DFT results

Ge:Hf₀.₅Zr₀.₅O₂ in the antipolar Pbca phase, 3.12 cation% Ge, stress-free, one quasi-random Zr16Hf15GeO64 cell by DFT (PBEsol) (remark: not checked against measurements) => energy relative to the polar orthorhombic Pca2_1 phase -1.9 meV per formula unit
bare amorphous Al2O3, tetrakis(ethylmethylamido)hafnium adsorbed, 1.11 nm² cell by transition-state theory on ωB97M-V//r²SCAN+rVV10 (remark: not checked against measurements; crowded by its periodic images; includes a rearrangement of the surface; one patch of a glass that a learned potential made) => k_B T² d ln k_des/dT for molecular desorption at 250 °C 4.65 eV, log10 of the rate coefficient for molecular desorption in s⁻¹ at 150 °C -31.1, log10 of the rate coefficient for molecular desorption in s⁻¹ at 250 °C -20.5, log10 of the rate coefficient for molecular desorption in s⁻¹ at 350 °C -13.3, log10 of the rate coefficient for molecular desorption in s⁻¹ at 450 °C -8.1
diamond cubic Si (Fd-3m), C on Si's site next to interstitial F, in its lowest form at each charge by HSE06 hybrid DFT => ΔE^f (q = -1, E_F = E_v, hydrostatic, ΔV/V_0 = -1.5%) -174 meV, ΔE^f (q = -1, E_F = E_v, hydrostatic, ΔV/V_0 = +1.5%) 166 meV, strain-induced change in formation energy of the defect in charge state -1 with the Fermi level at the valence band maximum, most favourable orientation, (001) biaxial strain of -2% -388 meV, strain-induced change in formation energy of the defect in charge state -1 with the Fermi level at the valence band maximum, most favourable orientation, (001) biaxial strain of +2% 108 meV, ΔE_form (-1% strain, uniaxial stress ∥ [110], q = -1, E_F at VBM, most stable orientation) -148 meV, ΔE_form (+1% strain, uniaxial stress ∥ [110], q = -1, E_F at VBM, most stable orientation) 18 meV
SiH₂Cl₂(a) → SiH₂Cl(a) + Cl(a) on the Ru(0001) facet by RPBE//rev-vdW-DF2 (remark: it probably has a faster way to split; no saddle was found on the path; a reactant or product has no intact minimum) => highest energy on the proposed pathway, relative to the vapour-phase reactant 0.40 eV
amorphous SiO₂ slab with a surface OH density of 4.1 nm⁻² bearing the O-Ru(CO)₃(tmm·H)* species from addition of Ru(tmm)(CO)₃ to O-H*, reaction Ru(CO)3(tmm·H)* + H2 → RuH(CO)3(tmm·H)* + H* (with that H on an atom that held the fragment), 1.45 nm² cell by r²SCAN+rVV10 (remark: one patch of a glass that a learned potential made; the slab has a lower form) => atoms-in-molecules (AIM) charge of the reacting O atom at the transition state -1.53 e, atoms-in-molecules (AIM) charge of the reacting Ru atom at the transition state 0.99 e
the gas-phase reaction MoCl5 + SiH(OSiH3)3 → Mo(Si(OSiH3)3)Cl4 + HCl, second reactant: a molecular model of a hydride; surface modeled: silica by ωB97X-D3(BJ) (remark: the new group bends back onto the metal, which a surface may not allow) => new Mo–Si bond length in the first product 2.48 angstrom, Mayer bond order of the new Mo-Si bond in the first product 0.85, Hirshfeld partial charge on the Mo atom of the first product 0.53 e
Al(CH₃)Cl₂ adsorbed on the Al/Co termination of CoAl(110) by rev-vdW-DF2 (remark: some starts fell apart, so it may be short-lived) => closest Al(ads)–Co(surf) contact 2.35 angstrom, shortest bond from adsorbate Al to surface Al 3.11 angstrom, closest Cl(ads)–Al(surf) contact 2.55 angstrom, closest Cl(ads)–Co(surf) contact 2.37 angstrom, Al–C bond length in the adsorbate 1.96 angstrom, C–H bond length in the adsorbate 1.10 angstrom
Cu3Al (Pmmn), Cu-Al divacancy, with the a axis shorter than b by DFT (PBEsol) (remark: the same calculation in r2SCAN missed its lab check on diffusion in compounds; its lowest form is 2 × Cu vacancy plus Cu on Al's site) => effective energy of formation of the defect at 300 °C, stoichiometric crystal 2.38 eV